Calculated properties

formula & space group & case & theory & remark & result & expt. \\
\hline
Co & - & (110) slab, about 8 Å thick, with Ni for the outermost Co & DFT (PBE) & - & density of states within about 0.2 eV of the Fermi energy 1.254 states/eV per atom; spin polarisation of the electronic states near the Fermi level -78.19 %; largest atomic spin magnetic moment 1.745 μB & - \\
In4Ga4SbAs3Bi4 & R3m, rhombohedral & - & PET-OMAD-S (machine-learned potential) & - & cell volume per atom 30.7 Å³ per atom & - \\
WMoS3Te & Pmn21, orthorhombic & - & DFT-LDA & doubtful: it includes the strain energy of another functional's geometry & ΔEf -0.83 eV atom⁻¹ & - \\
rock-salt LiCl & Fm-3m, cubic & - & LAK & doubtful: it includes the strain energy of another functional's geometry & ΔEf -2.13 eV atom⁻¹ & formation enthalpy = -408.8 kJ/mol (cubic, 298 K) \\
CoB & - & (010) slab, about 11 Å thick, with Al for the outermost B & DFT (PBE) & - & computed energy gap 0.00 eV & - \\
fcc Pd(001) slab & - & 9.7 Å film & DFT (PBEsol) & - & WF 5.21 eV & Pd (Fm-3m): work function = 5.22 eV (polycrystal, photoelectric effect) \\
NaCl-type SnSe & - & antimony on the tin site (SbSn), 1 in 16 & DFT (PBE) & - & lattice constant a 6.062 angstrom; ⟨d⟩ from the doped site to its 6 NNs 2.991 angstrom; ΔV/V (per-atom volumes) 0.294 % & - \\
Li2MgTl & Fm-3m & Zn substituting for Tl, 25% Zn & DFT-LDA & doubtful & density of states within about 0.4 eV of the Fermi energy 0.342 states/eV per atom & - \\
ScInO3 & R32, rhombohedral & neutral interstitial scandium (Sc_i), 40-atom cell, from the pure elements & PET-OMat-S (machine-learned potential) & - & formation energy 0.50 eV & - \\
Mg3H2Cl4 & - & (100) film, about 7 Å thick (on the ordered crystal's own axes), with F for the outermost Cl & PBE+D3(BJ) & - & EA 2.03 eV & - \\
CuAlHfTiO6 & R3, rhombohedral & - & MACE-MPA-0 (machine-learned potential) & - & cell volume per atom 10.6 Å³ per atom & - \\
MgCd2ZnS4 & P3m1, trigonal & antimony on the zinc site (SbZn), 1 in 4 & DFT (r2SCAN) & doubtful: it includes the strain energy of another functional's geometry & substitutional energy 3.06 eV & - \\